{"compound": "TaCoGa", "space_group": "P-62m", "method": "r2SCAN", "plasma frequency ω_p [eV]": 0.69, "√⟨v_F²⟩ [×10⁵ m/s]": 2.07, "electrical resistivity times electron MFP [×10⁻¹⁶ Ω m²]": 250, "lowest plasma frequency ω_p [eV]": 0.67, "maximum plasma frequency [eV]": 0.72, "resistivity × MFP along the best axis [×10⁻¹⁶ Ω m²]": 238}
{"compound": "monoclinic Ca8GaSn2", "space_group": "C2/m", "method": "r2SCAN", "plasma frequency ω_p [eV]": 1.99, "√⟨v_F²⟩ [×10⁵ m/s]": 3.39, "electrical resistivity times electron MFP [×10⁻¹⁶ Ω m²]": 45.5, "lowest plasma frequency ω_p [eV]": 1.53, "maximum plasma frequency [eV]": 2.49, "resistivity × MFP along the best axis [×10⁻¹⁶ Ω m²]": 31.8}